According to vdW-DF, a neutral S vacancy defect (VS) (site 4 of 8) in MoW2TaS8 [Cm, monoclinic] (24-atom cell) has a D(E) averaged from about 0.4 eV below to about 0.4 eV above EF of 0.198 states/eV per atom.
According to HSEsol, the CdPbOCl2 (010) surface [P21/c, monoclinic] (12.1 Å film) has a theoretical band gap of 4.48 eV.
At the DFT (LDA) level, the SnPbMgSe3 (11-20) surface [P3m1, trigonal] (4.1 Å film) (remark: doubtful: it includes the strain energy of another functional's geometry) shows a surface energy per unit area of 0.32 J/m2.
At the DFT (LDA) level, AgNa4I5 [R-3m, rhombohedral] (remark: doubtful: it includes the strain energy of another functional's geometry) shows a formation energy of -1.39 eV/atom.
According to optB88-vdW, a neutral native As interstitial (As_i) in Sc4As3S [Cmmm, orthorhombic] (32-atom cell, from the pure elements) (remark: doubtful: it includes the strain energy of another functional's geometry) has an E_form of 4.03 eV.
According to DFT-HSE06, the CdCaBaSb2 (100) surface [Cmc21, orthorhombic] (9.4 Å film) has a ⟨dNN⟩ of 3.009 Å, a slab thickness d between the centres of the outermost atoms of 7.482 Å and a smallest interatomic separation of 2.798 Å.
At the DFT-r2SCAN level, a Fe-on-Ir substitution (FeIr) in Zn5Ag2Ir [C2/m, monoclinic] (1 in 4) (remark: doubtful) shows a net magnetic moment of the simulation cell (spin only) of 2.478 μB.
According to DFT-PBEsol, the CuNi3Y2 (10-10) surface [P63/mmc, hexagonal] (4.4 Å film) has a surface energy per unit area of 1.43 J/m2.
According to mBJ, a Pb-on-Ni substitution (PbNi) in hexagonal perovskite NiBaO3 (1 in 6) has a theoretical largest energy gap near the Fermi level of 2.797 eV and a theoretical energy of the lowest unoccupied state relative to the highest occupied state of 2.797 eV.
According to DFT-PBEsol, Mo2Si3C5 [Imm2, orthorhombic] has a min. optical phonon freq. at Γ (imag. as negative) of 112.3 cm-1.
At the DFT-HSE06 level, the ilmenite-type MgGeO3 (10-11) surface [R-3, rhombohedral] (4.1 Å film) shows a ⟨dNN⟩ of 1.885 Å, a slab thickness d between the centres of the outermost atoms of 2.801 Å and a smallest interatomic separation of 1.845 Å.
According to BEEF-vdW, an As-on-Si substitution (AsSi) in hexagonal YSi2 (4.17% As) has a D(E) averaged from about 0.4 eV below to about 0.4 eV above EF of 0.513 states/eV per atom.